First-principles data

Compound; Case; Theory; Remark; Result
the reaction MoF5* → MoF4* + F* on Mo(110) precovered with 10.7 H per nm²; 1.12 nm² cell; rev-vdW-DF2; this method missed its lab check on clean surfaces' barriers; "transition-state energy referenced to the vapor-phase reactant -2.99 eV; ΔΔE_TS (covered − clean, each vs. gas phase) 0.92 eV"
the reaction (CH3)3CNH2* → CH3C(CH2)(CH3)NH2* + H* on Ru(0001) precovered with 9.8 O per nm²; 1.02 nm² cell; optB88-vdW//rev-vdW-DF2; "the same calculation in rev-vdW-DF2 missed its lab check on clean surfaces' barriers; any barrier to entering the layer is left out"; transition-state energy referenced to the vapor-phase reactant -0.84 eV